- Mg2Pd5As2 (space group P4/mmm, tetragonal): r2SCAN Re ε_r at 633 nm wavelength -11, ε″(633 nm) 18
- Y2RhPtSi4 (space group Amm2, orthorhombic): r2SCAN Re ε_r at 633 nm wavelength 0.21, ε″(633 nm) 14
- Ni5Zn2B2 (space group Cmce): r2SCAN Re ε_r at 633 nm wavelength -3.6, ε″(633 nm) 19
- ScCu4Si2 (space group P42/mnm): r2SCAN Re ε_r at 633 nm wavelength -1.1, ε″(633 nm) 13
- ZrCuSi (space group I4/mmm, tetragonal): r2SCAN Re ε_r at 633 nm wavelength 8.2, ε″(633 nm) 18
- Co8Ir (space group I4/mmm, tetragonal): r2SCAN Re ε_r at 633 nm wavelength -8.4, ε″(633 nm) 24
- PdPt3Te8 (space group C2/m, monoclinic): r²SCAN+rVV10 Re ε_r at 633 nm wavelength -8.6, ε″(633 nm) 30
- FeRh5Pd2 (space group I4/mmm): r2SCAN Re ε_r at 633 nm wavelength -27, ε″(633 nm) 31
- Cu3TeS4 (space group Pmn21, orthorhombic): r2SCAN Re ε_r at 633 nm wavelength 3.9, ε″(633 nm) 16
- ScMgZn6 (space group Amm2, orthorhombic): r2SCAN Re ε_r at 633 nm wavelength -12, ε″(633 nm) 29
- BaMg6Zn2 (space group P4/mmm, tetragonal): r2SCAN Re ε_r at 633 nm wavelength -16, ε″(633 nm) 18
- Y2Ni2Au (space group P4/mbm, tetragonal): r2SCAN Re ε_r at 633 nm wavelength -5.2, ε″(633 nm) 19